Computed values

HSE06 ΔSCF on r2SCAN geometries predicts that an In atom (neighbours O at 2.06, 2.08, 2.19 and 2.27 Å; H at 1.85 Å; nearest metal In at 3.13 Å; 1.85 Å from the defect) at an O vacancy holding two H (charge +2; as one H on metal and a hydroxyl; the missing O was bonded to 2 In and 1 Zn; nearest metals In at 2.0 Å, In at 2.3 Å, Zn at 2.7 Å, Ga at 3.4 Å and Ga at 3.6 Å) in InGaZnO$_{4}$ in the amorphous phase (remark: not checked against measurements; a learned potential made the glass; the structure isn't a minimum in HSE06; without the cell's charged background, about 0.2 eV higher per unit of positive charge) has a core-level In 3d binding-energy shift (relative to its element's mean in the defect-free film) of 0.55 eV.